First-principles data

hexagonal Cs$_3$V$_2$Br$_9$ in P6$_3$/mmc | r2SCAN+U+rVV10 shifted to the HSE06 gap | calculated offset of the absorption onset above the band gap: 0.28 eV | lowest photon energy with direct absorption coefficient α$_{dir}$ ≥ 10 μm⁻¹: 3.37 eV | optical absorption coefficient for vertical transitions at a wavelength of 589 nm: 0.00 per μm | limiting efficiency of a 0.5-micrometre-thick solar cell based on the direct absorption spectrum: 9.9 %
Sr4SiAs4 in P42/nmc | r2SCAN+rVV10 shifted to the HSE06 gap | calculated offset of the absorption onset above the band gap: 0.54 eV | lowest photon energy with direct absorption coefficient α$_{dir}$ ≥ 10 μm⁻¹: 1.99 eV | optical absorption coefficient for vertical transitions at a wavelength of 589 nm: 12 per μm | limiting efficiency of a 0.5-micrometre-thick solar cell based on the direct absorption spectrum: 20.0 %
orthorhombic K$_2$Se$_2$S in Cmc2$_1$ | r2SCAN+rVV10 shifted to the HSE06 gap | calculated offset of the absorption onset above the band gap: 0.27 eV | lowest photon energy with direct absorption coefficient α$_{dir}$ ≥ 10 μm⁻¹: 2.39 eV | optical absorption coefficient for vertical transitions at a wavelength of 589 nm: 1.3 per μm | limiting efficiency of a 0.5-micrometre-thick solar cell based on the direct absorption spectrum: 18.0 %
tetragonal Ba$_2$CdTe$_2$F$_2$ in P-4m2 | r2SCAN+rVV10 shifted to the HSE06 gap | calculated offset of the absorption onset above the band gap: 0.13 eV | lowest photon energy with direct absorption coefficient α$_{dir}$ ≥ 10 μm⁻¹: 3.81 eV | optical absorption coefficient for vertical transitions at a wavelength of 589 nm: 0.00 per μm | limiting efficiency of a 0.5-micrometre-thick solar cell based on the direct absorption spectrum: 7.8 %
Rb3Sr2NpS6 in C2/m | r2SCAN+rVV10 shifted to the HSE06 gap | calculated offset of the absorption onset above the band gap: 0.61 eV | lowest photon energy with direct absorption coefficient α$_{dir}$ ≥ 10 μm⁻¹: 2.88 eV | optical absorption coefficient for vertical transitions at a wavelength of 589 nm: 0.11 per μm | limiting efficiency of a 0.5-micrometre-thick solar cell based on the direct absorption spectrum: 10.7 %
trigonal HgVCl$_2$ in P-3m1 | r2SCAN+U+rVV10 shifted to the HSE06 gap | calculated offset of the absorption onset above the band gap: 0.50 eV | lowest photon energy with direct absorption coefficient α$_{dir}$ ≥ 10 μm⁻¹: 2.60 eV | optical absorption coefficient for vertical transitions at a wavelength of 589 nm: 0.00 per μm | limiting efficiency of a 0.5-micrometre-thick solar cell based on the direct absorption spectrum: 9.1 %
monoclinic InSiSe$_3$ in C2/m | r2SCAN+rVV10 shifted to the HSE06 gap | calculated offset of the absorption onset above the band gap: 0.45 eV | lowest photon energy with direct absorption coefficient α$_{dir}$ ≥ 10 μm⁻¹: 2.36 eV | optical absorption coefficient for vertical transitions at a wavelength of 589 nm: 2.9 per μm | limiting efficiency of a 0.5-micrometre-thick solar cell based on the direct absorption spectrum: 19.0 %
tetragonal ZnMn$_2$O$_4$ in I4$_1$/a | r2SCAN+U shifted to the HSE06 gap | calculated offset of the absorption onset above the band gap: 0.15 eV | lowest photon energy with direct absorption coefficient α$_{dir}$ ≥ 10 μm⁻¹: 3.16 eV | optical absorption coefficient for vertical transitions at a wavelength of 589 nm: 0.00 per μm | limiting efficiency of a 0.5-micrometre-thick solar cell based on the direct absorption spectrum: 9.8 %